Simulation summary

Q: What does ωB97X-D3(BJ) give for the gas-phase insertion Ni(tmeda)Cl2 + SiCl2 → Ni(SiCl3)(tmeda)Cl (tmeda: tetramethylethylenediamine) (remark: a ground state's spin is unsure)?
A: The Hirshfeld charge on the Ni in the product is 0.18 e and the Hirshfeld charge on the Si in the product is 0.17 e.